First-principles data

CH3CH(CH)OH adsorbed on the Rh (111) facet by rev-vdW-DF2 (remark: some starts fell apart, so it may be short-lived) → shortest bond from adsorbate C to surface Rh 2.04 Å, shortest bond from adsorbate O to surface Rh 2.23 Å, longest C-C bond length within the adsorbate 1.52 Å, C-O bond length within the adsorbate 1.47 Å